{"compound": "TiNbO4", "space_group": "I-4m2, No. 119", "system": "(100) slab, 5.9-Å-thick slab", "method": "DFT-PBE", "surface energy [J/m^2]": 0.65}
{"compound": "InGaTe5", "space_group": "I-4", "system": "(100) surface, 15.9 Å film", "method": "RPBE", "remark": "doubtful: it includes the strain energy of another functional's geometry", "surface energy [J/m^2]": 0.02}